Formula; Space group; Case; Method; Remark; Result
Ta4SeS; No. 74; -; rev-vdW-DF2; -; volume 18 Å³ per atom
Cs2TeI4; No. 139; neutral point defect V(I), relative to the pure elements, supercell of 28 atoms; LDA; doubtful: it includes the strain energy of another functional's geometry; formation energy 2.1 eV